Computed values

NbSSe (R3m), sheet, 2 layers
functional: PBE+D3(BJ)
cleaving energy: 0.62 J/m^2

(101)-oriented Bi2O2Se surface (I4/mmm, no. 139), 7.4 Å film
functional: DFT-PBE
valence band maximum below the vacuum level: 4.66 eV
measured: Bi2O2Se (I4/mmm): ionisation energy = 5.1 eV (n-type, valence band level)

NaLiTaNbO6 (R3)
functional: DFT-PBEsol
theoretical energy band gap: 3.21 eV

WMoAl10 (P312), Sn substituting for Al (site 3 of 5), 1 in 30
functional: MACE-MPA-0 (machine-learned potential)
ΔE_sub: 1.06 eV

Hf2SSe2Te, 2D slab
functional: DFT-r2SCAN
electron affinity: 4.81 eV

GeSb2Se2Te2 (R3m), neutral Sb vacancy (next to 6 Se), 28-atom cell, from the pure elements
functional: optB88-vdW
E_form: 1.40 eV

Mg6SeTe5 (P3m1), Bi substituting for Te (site 2 of 5), 20% Bi
functional: DFT-r2SCAN
theoretical maximum bandgap in the neighbourhood of the Fermi energy: 0.657 eV
theoretical electronic gap between occupied and empty levels: 0.000 eV

spinel CdAl2O4, Ga_Cd center, 1 in 8
functional: DFT-PBE
remark: doubtful
cell spin magnetic moment: 0.094 μB
largest local spin magnetic moment μ_spin: 0.001 μB